A substitutional Fe impurity at the Cu site (Fe(Cu)) in Zr5CuSb3 (P63/mcm) (substituted fraction x = 1/4) was studied in HSE06, where its ΔE_sub equals 1.88 eV.